First-principles data

revPBE predicts that BaSrZnMoO$_{6}$ (R$\bar{3}$m, No. 166) ((2,2) superlattice) (remark: doubtful) has a directional harmonic mean hole mass ⟨1/m$_{h}$*⟩⁻¹ of 0.715 mₑ.
PBEsol predicts that KCuCdS$_{2}$ (I$\bar{4}$m2, No. 119) (remark: doubtful) has a directional harmonic mean hole mass ⟨1/m$_{h}$*⟩⁻¹ of 1.684 mₑ.
PBE+D3(BJ) gives CdMgZn2Se2S2 (P3m1) (2 + 2 superlattice) a directional harmonic mean hole mass ⟨1/m$_{h}$*⟩⁻¹ of 0.373 mₑ.
PBE predicts that ordered In$_{0.5}$Ga$_{0.5}$Se (Pmn2$_{1}$, No. 31) has a directional harmonic mean hole mass ⟨1/m$_{h}$*⟩⁻¹ of 0.460 mₑ.
r2SCAN predicts that tungsten sulfide selenide (WSeS) (P$\bar{6}$m2, No. 187) ((4,4) superlattice) has a directional harmonic mean hole mass ⟨1/m$_{h}$*⟩⁻¹ of 0.765 mₑ.
PBE gives Sn$_{2}$SiGeC$_{4}$ (P3m1, No. 156) ((1,1) superlattice) a directional harmonic mean hole mass ⟨1/m$_{h}$*⟩⁻¹ of 0.395 mₑ.
PBE gives Sc2AlInN4 (I-4m2) (1 + 1 superlattice) a directional harmonic mean hole mass ⟨1/m$_{h}$*⟩⁻¹ of 0.681 mₑ.
r2SCAN gives CsRbCu$_{2}$S$_{4}$ (Amm2, No. 38) ((1,1) superlattice) (remark: doubtful) a directional harmonic mean hole mass ⟨1/m$_{h}$*⟩⁻¹ of 1.418 mₑ.
r2SCAN+rVV10 gives WMoS$_{2}$Te$_{2}$ (P3m1, No. 156) a directional harmonic mean hole mass ⟨1/m$_{h}$*⟩⁻¹ of 0.894 mₑ.
PBE predicts that RbLaHfZrO$_{6}$ (Cm, No. 8) ((1,1) superlattice) has a directional harmonic mean hole mass ⟨1/m$_{h}$*⟩⁻¹ of 1.443 mₑ.
GFN1-xTB (tight binding) predicts that ordered WS$_{1.5}$Se$_{0.5}$ (P3m1, No. 156) has a directional harmonic mean hole mass ⟨1/m$_{h}$*⟩⁻¹ of 0.713 mₑ.
GFN1-xTB (tight binding) gives WMoSe2S2 (P-6m2) (2 + 2 superlattice) a directional harmonic mean hole mass ⟨1/m$_{h}$*⟩⁻¹ of 1.049 mₑ, a G$_{Hill}$ of 29.85 GPa, a VRH-averaged elastic modulus E of 75.62 GPa, a c$_{11}$ of 166.6 GPa, a c$_{12}$ of 31.93 GPa and a c$_{13}$ of 12.02 GPa.
PBEsol predicts that LaScAl2O6 (P4/mmm) (2 + 2 superlattice) has a directional harmonic mean hole mass ⟨1/m$_{h}$*⟩⁻¹ of 1.813 mₑ.
RPBE gives GaBiSb$_{2}$Se$_{6}$ (P1, No. 1) ((1,1) superlattice) a directional harmonic mean hole mass ⟨1/m$_{h}$*⟩⁻¹ of 1.030 mₑ.
rSCAN gives LaBiTe2F2 (P3m1) (1 + 1 superlattice) a directional harmonic mean hole mass ⟨1/m$_{h}$*⟩⁻¹ of 0.978 mₑ.
LDA predicts that SnPtS4 (C2/m) (remark: doubtful) has a directional harmonic mean hole mass ⟨1/m$_{h}$*⟩⁻¹ of 0.493 mₑ.